tetragonal PdYBC in P4/nmm by GGA-PBEsol (remark: without LO-TO splitting) => maximum zone-center phonon frequency (no LO-TO splitting) 1168 1/cm
tetragonal Pt2CoZr in I4/mmm, Zr_Pt^0 defect, 36-atom supercell, referenced to the pure elements by SevenNet-l3i5 (machine-learned potential) => E_form 1.23 eV